Simulation summary

Q: What does HSE06 give for the neutral Si vacancy (VSi) (site 1 of 4) in monoclinic Ge5Si2 (space group Cm) (42-atom supercell)?
A: The calculated max. energy gap near E_F is 0.304 eV and the calculated E_gap (HOMO-LUMO) is 0.000 eV.

Task: estimate the HSE06+D3 result for Sn incorporated on the Si sublattice (SnSi) in orthorhombic silicon(IV) selenide (SiSe2) (space group Ibam) (25% Sn-doped).
Answer: calculated max. energy gap near E_F 2.621 eV and calculated E_gap (HOMO-LUMO) 2.621 eV
Experiment gives undoped SiSe2 (phase not stated) a band gap of 2.4 eV.

Q: What does DD-r2SCANH give for Sb substituting for Ga in rock-salt GaN (space group Fm-3m) (1 in 27)?
A: The calculated max. energy gap near E_F is 1.263 eV and the calculated E_gap (HOMO-LUMO) is 0.664 eV.
Experimentally, undoped GaN (phase not stated) has a band gap of 3.4 eV (direct, approximate).

Task: estimate the r2SCAN+rVV10 result for neutral Li in an interstitial position (Li_i) in orthorhombic caesium tetrachloroferrate(III) (CsFeCl4) (space group Pnma) (24-atom supercell).
Answer: calculated max. energy gap near E_F 1.814 eV and calculated E_gap (HOMO-LUMO) 0.022 eV